crystal	symmetry	method	formation energy per atom [eV atom⁻¹]
orthorhombic Ba₂Ag₅Ga₄	Fmmm	DFT-r2SCAN	-0.25